Simulation summary

With PBE, we obtain for the (11-20) surface of SnPbGe2 (R3m) (6.7 Å film) a mean nearest-neighbour (NN) spacing of 2.747 angstrom, a geometric slab thickness excluding atomic radii of 5.293 angstrom and a shortest interatomic contact of 2.707 angstrom.
With LDA, we obtain for a cubic potassium antimonide(110) slab (thickness t = 11.6 Å) a mean nearest-neighbour (NN) spacing of 3.429 angstrom and a geometric slab thickness excluding atomic radii of 9.618 angstrom.
Calculations on a scandium aluminate(11$\bar{2}$0) slab (#148) (thickness t = 5.1 Å) with PBE yield a mean nearest-neighbour (NN) spacing of 1.877 angstrom, a geometric slab thickness excluding atomic radii of 4.298 angstrom and a shortest interatomic contact of 1.780 angstrom.
With PBEsol, we obtain for an anti-Ruddlesden–Popper Ca$_{4}$Bi$_{2}$O(100) slab (thickness t = 4.7 Å) a mean nearest-neighbour (NN) spacing of 2.635 angstrom, a geometric slab thickness excluding atomic radii of 3.367 angstrom and a shortest interatomic contact of 2.348 angstrom.
Calculations on the (010) surface of Ca3Au (Pnma) (14.6 Å film) with r2SCAN yield a mean nearest-neighbour (NN) spacing of 3.005 angstrom, a geometric slab thickness excluding atomic radii of 13.35 angstrom and a shortest interatomic contact of 2.964 angstrom.
Calculations on the (110) surface of Ta2O5 (Cmmm) (14.9 Å film) with PBE yield a mean nearest-neighbour (NN) spacing of 1.922 angstrom, a geometric slab thickness excluding atomic radii of 13.26 angstrom and a shortest interatomic contact of 1.840 angstrom.
With r2SCAN, we obtain for a KCNS(010) slab (#57) (thickness t = 16.4 Å) a mean nearest-neighbour (NN) spacing of 1.720 angstrom, a geometric slab thickness excluding atomic radii of 15.41 angstrom and a shortest interatomic contact of 1.175 angstrom.
Calculations on the (100) surface of BaNiS2 (P4/nmm) (6.5 Å film) with PBEsol yield a mean nearest-neighbour (NN) spacing of 2.427 angstrom, a geometric slab thickness excluding atomic radii of 4.430 angstrom and a shortest interatomic contact of 2.174 angstrom.
Calculations on a Ge$_{2}$SiC(11$\bar{2}$0) slab (#160) (thickness t = 3.5 Å) with LDA yield a mean nearest-neighbour (NN) spacing of 1.978 angstrom, a geometric slab thickness excluding atomic radii of 2.812 angstrom and a shortest interatomic contact of 1.843 angstrom.
With r2SCAN, we obtain for an alumina(11$\bar{2}$0) slab (#160) (thickness t = 7.5 Å) a mean nearest-neighbour (NN) spacing of 1.787 angstrom, a geometric slab thickness excluding atomic radii of 7.179 angstrom and a shortest interatomic contact of 1.696 angstrom.
With PBE+D3(BJ), we obtain for an ultrathin sheet of paraguanajuatite (bismuth selenide) (2 layers thick) a mean nearest-neighbour (NN) spacing of 2.903 angstrom, a vertical height h between the lowest and highest atoms of 16.54 angstrom and an average interlayer spacing of 9.525 angstrom.
With PBEsol, we obtain for a TiCoSi(010) slab (#62) (thickness t = 3.7 Å) a mean nearest-neighbour (NN) spacing of 2.333 angstrom, a geometric slab thickness excluding atomic radii of 2.051 angstrom and a shortest interatomic contact of 2.318 angstrom.
Calculations on a Mg$_{2}$Zn(001) slab (#15) (thickness t = 10.0 Å) with PBE yield a mean nearest-neighbour (NN) spacing of 2.929 angstrom, a geometric slab thickness excluding atomic radii of 7.705 angstrom and a shortest interatomic contact of 2.914 angstrom.
Calculations on the (11-20) surface of GaBNSb (R3m) (7.0 Å film) with PBEsol yield a mean nearest-neighbour (NN) spacing of 1.782 angstrom, a geometric slab thickness excluding atomic radii of 6.144 angstrom and a shortest interatomic contact of 1.408 angstrom.
With PBE+D3(BJ), we obtain for an ultrathin sheet of ordered InSe$_{0.5}$S$_{0.5}$ (#160) (2 layers thick) a mean nearest-neighbour (NN) spacing of 2.599 angstrom, a vertical height h between the lowest and highest atoms of 13.48 angstrom and an average interlayer spacing of 8.204 angstrom.
With PBE, we obtain for the (001) surface of Mg2AgCuAs2 (P-4m2) (13.3 Å film) a mean nearest-neighbour (NN) spacing of 2.726 angstrom, a geometric slab thickness excluding atomic radii of 10.64 angstrom and a shortest interatomic contact of 2.655 angstrom.
Calculations on a Cu$_{2}$Al$_{3}$(10$\bar{1}$1) slab (#166) (thickness t = 4.9 Å) with PBE yield a mean nearest-neighbour (NN) spacing of 2.475 angstrom, a geometric slab thickness excluding atomic radii of 4.054 angstrom and a shortest interatomic contact of 2.465 angstrom.
With LDA, we obtain for a (100) film of HgZnF4 (about 10 Å thick ({110} on the underlying tetragonal axes), with Br for the outermost F) a mean nearest-neighbour (NN) spacing of 2.105 angstrom, a vertical height h between the lowest and highest atoms of 10.94 angstrom and a distance from a substituent to the closest unsubstituted atom of the slab of 2.472 angstrom.
Calculations on an AuIn$_{2}$Sb$_{2}$(001) slab (#13) (thickness t = 5.7 Å) with PBEsol yield a mean nearest-neighbour (NN) spacing of 2.721 angstrom, a geometric slab thickness excluding atomic radii of 3.155 angstrom and a shortest interatomic contact of 2.678 angstrom.
With PBE+D3(BJ), we obtain for a sheet of WSSe (R3m) (3 layers) a mean nearest-neighbour (NN) spacing of 2.454 angstrom, a vertical height h between the lowest and highest atoms of 15.79 angstrom and an average interlayer spacing of 6.264 angstrom.
With PBE+D3(BJ), we obtain for a 2D form of molybdenum rhenium sulfide Mo3ReS8 (Pm, monoclinic) (2-layer stack) a mean nearest-neighbour (NN) spacing of 2.395 angstrom, a vertical height h between the lowest and highest atoms of 9.220 angstrom and an average interlayer spacing of 6.018 angstrom.
Calculations on an ultrathin sheet of ordered W$_{0.5}$Mo$_{0.5}$Te$_{2}$ (#51) (2 layers thick) with rev-vdW-DF2 yield a mean nearest-neighbour (NN) spacing of 2.731 angstrom, a vertical height h between the lowest and highest atoms of 10.67 angstrom and an average interlayer spacing of 7.035 angstrom.
With LDA, we obtain for the (11-20) surface of ZrTiN2 (R-3m) (9.3 Å film) a mean nearest-neighbour (NN) spacing of 2.073 angstrom, a geometric slab thickness excluding atomic radii of 7.604 angstrom and a shortest interatomic contact of 1.959 angstrom.
With PBE+D3(BJ), we obtain for an ultrathin sheet of antimony telluride (#62) (1 ML) a mean nearest-neighbour (NN) spacing of 2.919 angstrom, a vertical height h between the lowest and highest atoms of 6.638 angstrom, an a of 4.238 angstrom and a lattice parameter b of 10.25 angstrom.